Computed values

According to r2SCAN meta-GGA, monoclinic Ba2MgAg6Zn [C2/m, monoclinic] has a formation energy per atom of -0.14 eV/atom.

At the r2SCAN meta-GGA level, orthorhombic Na2Mg(PO4)F [Pbcn, orthorhombic] shows an electron band mass of 0.52 mₑ.

At the r2SCAN+rVV10 level, monoclinic Y4AsTe2S [P2/m, monoclinic] shows a PDOS(EF) of yttrium 4d orbitals per eV per atom of Y of 0.61, a PDOS(EF) of arsenic 4s orbitals per eV per atom of As of 0.006, a PDOS(EF) of arsenic 4p orbitals per eV per atom of As of 0.062, a PDOS(EF) of tellurium 5s orbitals per eV per atom of Te of 0.005, a PDOS(EF) of tellurium 5p orbitals per eV per atom of Te of 0.082 and a PDOS(EF) of sulfur 3p orbitals per eV per atom of S of 0.042.

According to r2SCAN meta-GGA, PdZn15 [P-6m2] has an imaginary dielectric function ε2 (interband only) at 0.5 eV of 110, an imaginary dielectric function ε2 (interband only) at 0.75 eV of 38, an imaginary dielectric function ε2 (interband only) at 1 eV of 20, an imaginary dielectric function ε2 (interband only) at 1.25 eV of 23, an imaginary dielectric function ε2 (interband only) at 1.5 eV of 43 and an imaginary dielectric function ε2 (interband only) at 2 eV of 44.

According to r2SCAN meta-GGA, TaNb2Sn [Ama2] has a formation energy per atom of -0.18 eV/atom.

At the r2SCAN+U level, Sr2MnReO6 double perovskite shows a DOS(EF) of 0.17 per eV per atom.

At the r2SCAN+rVV10 level, trigonal U2H2IBr3 [P3m1, trigonal] shows an energy above the convex hull of 0.0 meV per atom, a cohesive energy (E_coh) of 4.11 eV/atom and a mass density of 6.99 g/cm^3.

According to r2SCAN+U, KBe3VF9 [P-6c2] has a Be–F nearest-neighbor distance of 1.53 Å, a V–F nearest-neighbor distance of 2.08 Å and a K–F nearest-neighbor distance of 2.72 Å.

According to r2SCAN meta-GGA, monoclinic CaCoC [P2_1/c, monoclinic] has a cobalt 3d occupation number per atom of 7.9, a DOS-weighted average of E − EF over occupied Co 3d states of -2.31 eV, a carbon 2p occupation number per atom of 3.6 and a DOS-weighted average of E − EF over occupied C 2p states of -4.08 eV.

At the r2SCAN+U level, triclinic La5Mg2Mn3O15 [P-1, triclinic] shows an E(VB) − E(VB−1) in the spin channel of the valence-band maximum of 0.43 eV.

At the r2SCAN meta-GGA level, Ba2Zn5Ge3 [Ibam] shows a volume-normalized absorption cross section of a small nanosphere in water (400–700 nm) of 13 μm²/μm³ and a volume-normalized absorption cross section of a small nanosphere in water (700–1350 nm) of 6.4 μm²/μm³.

At the r2SCAN meta-GGA level, monoclinic Tl2Ag2TeS4 [C2/m, monoclinic] shows an energy above the convex hull of 69 meV per atom, a cohesive energy (E_coh) of 2.83 eV/atom, a mass density of 6.76 g/cm^3 and a formation enthalpy with spin-orbit coupling of -0.128 eV/atom.

At the r2SCAN+U+rVV10 level, monoclinic RbTl2CrCl6 [P2_1/c, monoclinic] shows a depth of the other spin channel's band edge below the valence band maximum of 0.15 eV and an energy separation between the spin-up and spin-down conduction band minima of 1.18 eV.

At the r2SCAN meta-GGA level, orthorhombic CaAgAu3 [Cmcm, orthorhombic] shows a DOS(EF) of 0.27 per eV per atom.

At the r2SCAN meta-GGA level, orthorhombic Mg2HfPd3 [Cmmm, orthorhombic] shows a Mg–Pd nearest-neighbor distance of 2.75 Å and a Hf–Pd nearest-neighbor distance of 2.76 Å.

According to r2SCAN meta-GGA, CaSnN2 [I-42d] has a ∂Eg/∂p of 10.3 meV/GPa, a calculated hydrostatic deformation potential of the gap (dE_g/dlnV) of -0.71 eV, a calculated volume deformation potential of the minimum direct band gap of -0.71 eV and a bulk modulus (K) of 69.4 GPa.

At the r2SCAN+rVV10 level, rhombohedral Ga2PbAt6 [R3, rhombohedral] shows a calculated smallest valence-to-conduction band separation at the same k-point of 1.78 eV, a calculated band gap including spin-orbit coupling of 1.12 eV and a calculated smallest same-k valence-to-conduction gap with SOC of 1.12 eV.

According to r2SCAN meta-GGA, EuPdSn [Pnma] has an average Bader charge of Eu of 1.30 e, an average Bader charge of Pd of -1.07 e and an average Bader charge of Sn of -0.23 e.

According to r2SCAN meta-GGA, orthorhombic Tl2Ca3O6 [Pbam, orthorhombic] has an electron effective mass along [010] of 0.29 mₑ, a me* along c of 0.38 mₑ and an electron effective mass along the a axis of 0.42 mₑ.

At the r2SCAN meta-GGA level, monoclinic HgCd5O6 [C2/m, monoclinic] shows an average Bader charge of Hg of 0.95 e, an average Bader charge of Cd of 1.26 e and an average Bader charge of O of -1.21 e.

According to r2SCAN meta-GGA, monoclinic La2Rh2Ga [C2/c, monoclinic] has a volume-normalized absorption cross section of a small nanosphere in water (400–700 nm) of 14 μm²/μm³ and a volume-normalized absorption cross section of a small nanosphere in water (700–1350 nm) of 4.8 μm²/μm³.

At the r2SCAN+rVV10 level, C12H8CuN6O7 [C2/c] shows a depth of the other spin channel's band edge below the valence band maximum of 0.22 eV and an energy separation between the spin-up and spin-down conduction band minima of 0.61 eV.

According to r2SCAN+rVV10, monoclinic Y4SiPTe2 [P2/m, monoclinic] has an elastic constant C46 of 19.6 GPa.

According to r2SCAN meta-GGA, orthorhombic Y2NiPd [Pmc2_1, orthorhombic] has an yttrium 4d occupation number per atom of 2.0, a DOS-weighted average of E − EF over occupied Y 4d states of -2.07 eV, a nickel 3d occupation number per atom of 8.9, a DOS-weighted average of E − EF over occupied Ni 3d states of -1.61 eV, a palladium 4d occupation number per atom of 9.3 and a DOS-weighted average of E − EF over occupied Pd 4d states of -3.65 eV.